Computed values

β-InSe, scheme: MBD-FI, parts: layers by the tool for HSE06 with many-body dispersion → HSE06 exfoliation energy without dispersion correction -1.6 meV/Å²